First-principles data

Task: estimate the HSE06, on the structure from r2SCAN, of the electrons alone, at long wavelengths result for CsTaB2O6 [Pmn21].
Answer: HSE06 refractive index 1.752 and HSE06 birefringence 0.017

Task: estimate the HSE06, on the structure from r2SCAN, of the electrons alone, at long wavelengths result for NiSi3P4 [P-43m].
Answer: HSE06 refractive index 3.739 and HSE06 birefringence 0.000

Task: estimate the HSE06, on the structure from r2SCAN, of the electrons alone, at long wavelengths result for BAsO3 [Cc].
Answer: HSE06 refractive index 1.690 and HSE06 birefringence 0.191

Q: What does HSE06, on the structure from r2SCAN+rVV10, of the electrons alone, at long wavelengths give for MgGa2Te4 [I-4]?
A: The HSE06 refractive index is 2.725 and the HSE06 birefringence is 0.068.

Task: estimate the HSE06, on the structure from r2SCAN+rVV10, of the electrons alone, at long wavelengths result for the strontium magnesium arsenide SrMg2As2 [P-3m1].
Answer: HSE06 refractive index 2.736 and HSE06 birefringence 0.022

Q: What does HSE06, on the structure from r2SCAN+rVV10, of the electrons alone, at long wavelengths give for MoO3·H2O [Cmc21]?
A: The HSE06 refractive index is 1.935 and the HSE06 birefringence is 0.451.

Task: estimate the HSE06, on the structure from r2SCAN, of the electrons alone, at long wavelengths result for ZnPtS2 [P42/mmc].
Answer: HSE06 refractive index 2.684 and HSE06 birefringence 0.050

Task: estimate the HSE06, on the structure from r2SCAN, of the electrons alone, at long wavelengths result for the rubidium sodium hafnium oxide RbNaHfO3 [Cmcm].
Answer: HSE06 refractive index 1.681 and HSE06 birefringence 0.115